Calculated properties

formula	symmetry	case	functional	remark	result
Sr2Ag2Ga	C2/c	-	PET-MAD-S 1.6 (machine-learned potential)	-	arithmetic mean of the Voigt and Reuss shear moduli 15.15 GPa; E$_{VRH}$ 40.36 GPa; ν$_{VRH}$ 0.332; longitudinal wave velocity of the polycrystalline aggregate 3.241 km s⁻¹; transverse acoustic velocity v$_T$ in polycrystalline form 1.625 km s⁻¹; θ$_D$ from the mean sound velocity 181.6 K
Ag$_2$Pd (001)	Pnma, no. 62	18.1 Å film	BEEF-vdW	-	average DOS within approximately ±0.2 eV of the Fermi level 0.321 states/eV per atom
Ca2CdI6	C2/m	sheet, 3 layers	HSE06+D3	-	cleavage energy 0.12 J m⁻²
AlFe$_6$Ge	P$\bar{6}$m2, no. 187	$\mathrm{Va_{Fe}}$ (q = 0) center (site 1 of 2), 24-atom cell	PBEsol+DMFT	-	largest paramagnetic-state d-shell local moment at long times 1.727 μB; maximum short-time (τ = 0) d-shell moment 2.308 μB
ordered MgZr$_{0.5}$Ti$_{0.5}$	P4mm, no. 99	-	DFT-PBEsol	without LO-TO splitting	top zone-centre optical mode 245 cm⁻¹
Zn$_3$PdPt$_2$Zr$_3$ (10$\bar{1}$0)	P$\bar{6}$2m, no. 189	18.6 Å film	DFT-HSE06	-	average DOS within approximately ±0.2 eV of the Fermi level 0.500 states/eV per atom
ScYN$_2$	R$\bar{3}$m, no. 166	$\mathrm{Va_{N}}$ (q = 0) center, 28-atom cell	v2-sregTM	-	computed largest energy gap near the Fermi level 0.584 eV; computed energy gap between occupied and unoccupied states 0.000 eV
P$_2$WO$_8$	-	$\mathrm{N_{P}}$ center in a sheet, 1 in 6	DFT-r2SCAN	doubtful	ionization potential 10.12 eV
GaAl$_5$Te$_6$	Cm, no. 8	-	rVV10	doubtful: it relaxed to a cell whose proportions differ from the given one's by over 8%	ΔE$_f$ -0.38 eV per atom
CoTa$_2$Si$_2$	C2/m, no. 12	-	DFT-r2SCAN	-	ΔE$_f$ -0.60 eV per atom
AlWNbC	P$\bar{3}$m1, no. 164	$\mathrm{Al_{C}}$ (q = 0) center (next to 6 W), 32-atom cell	DFT-HSE06	-	average DOS within approximately ±0.4 eV of the Fermi level 0.307 states/eV per atom
Hf2TiSe6	-	neutral Hf-on-Ti antisite in a sheet, 36-atom cell	HISS	-	computed largest energy gap near the Fermi level 1.310 eV; computed energy gap between occupied and unoccupied states 1.310 eV
CoLiCs$_2$C$_6$N$_6$	Fm$\bar{3}$m, no. 225	$\mathrm{N_{C}}$ (q = 0) center, 32-atom cell, from the pure elements	DFT-r2SCAN	-	ΔE$_f$ 0.34 eV
Mo$_3$BaTe$_3$	P6$_3$/m, no. 176	-	DFT-PBEsol	-	cell volume per atom 25.1 Å³ per atom
magnesium hafnate (MgHfO$_3$)	R$\bar{3}$, no. 148	(10$\bar{1}$1)-oriented surface, 4.4 Å film	WC	-	electron affinity χ 1.12 eV
CsAsH (010)	C2/m, no. 12	5.6 Å film	MS0	-	ionization potential 1.70 eV